{"compound": "RaYCuFeO5", "space_group": "P4mm", "method": "r2SCAN+U", "net magnetic moment μ [μB per atom]": 0.0}
{"compound": "RbEu2F8", "space_group": "C2/m, monoclinic", "method": "r2SCAN", "net magnetic moment μ [μB per atom]": 0.0}
{"compound": "RbLiUBr5", "space_group": "C2/c, monoclinic", "method": "r2SCAN+U", "net magnetic moment μ [μB per atom]": 0.4}
{"compound": "Cs2KAm2Si4O14", "space_group": "Cmmm, orthorhombic", "method": "r2SCAN", "net magnetic moment μ [μB per atom]": 0.4}
{"compound": "Pd2O3 (palladium(III) oxide)", "space_group": "Cmmm, orthorhombic", "method": "r2SCAN", "net magnetic moment μ [μB per atom]": 0.0}
{"compound": "BaCo(SeO3)2", "space_group": "Pnma, orthorhombic", "method": "r2SCAN+U", "net magnetic moment μ [μB per atom]": 0.0}
{"compound": "BiU3O4", "space_group": "P4/mmm, tetragonal", "method": "r2SCAN+U", "net magnetic moment μ [μB per atom]": 0.9}
{"compound": "Sc10Si3As3", "space_group": "P-62m, hexagonal", "method": "r2SCAN", "net magnetic moment μ [μB per atom]": 0.0}
{"compound": "Cs3PaU2Se6", "space_group": "C2/m, monoclinic", "method": "r2SCAN+rVV10", "net magnetic moment μ [μB per atom]": 0.0}
{"compound": "Ti4V4Mo3", "space_group": "C2/m, monoclinic", "method": "r2SCAN", "net magnetic moment μ [μB per atom]": 0.0}
{"compound": "VCoRhGa", "space_group": "F-43m, cubic", "method": "r2SCAN", "net magnetic moment μ [μB per atom]": 0.5}
{"compound": "LiTcBr6", "space_group": "C2/m, monoclinic", "method": "r2SCAN+rVV10", "net magnetic moment μ [μB per atom]": 0.2}